Computed values

With HSE06, we obtain for V_O with added H near the a-SiO$_{2}$/a-InGaZnO$_{4}$ interface (model 2) (2.1 Å into the a-InGaZnO$_{4}$ from interface 2) (remark: one site in one model; one charge is only metastable; the glass itself may hold the carrier; the passivant doesn't stay bonded at the defect; its depth differs with its charge; this method missed its lab check) a transition level above valence band of amorphous InGaZnO4 (+3/+1) of 3.06 eV. Calculations on a Ga vacancy with 3 added H near the amorphous Al$_{2}$O$_{3}$/amorphous InGaZnO$_{4}$ interface (0.4 Å into the a-InGaZnO$_{4}$ from interface 1) with HSE06 (remark: one site in one model; a metastable level; this method missed its lab check) yield a transition level above valence band of amorphous InGaZnO4 (+2/+1) of 1.49 eV and a transition level above valence band of amorphous InGaZnO4 (+1/0) of 0.54 eV. Calculations on a-HfO$_{2}$/a-InGaZnO$_{4}$ interface with a nearby oxygen vacancy (d = 5.1 Å from interface 1 into a-InGaZnO$_{4}$, first shell 2 Ga / 1 In / 1 Zn) with HISS (remark: one site in one model; one charge is only metastable; the glass itself may hold the carrier; the defect moves or rebonds away from this site; not converged with the cell's size; a lower structure may be missing; the same calculation in HSE06 missed its lab check) yield a transition level above valence band of amorphous InGaZnO4 (+2/0) of 4.00 eV.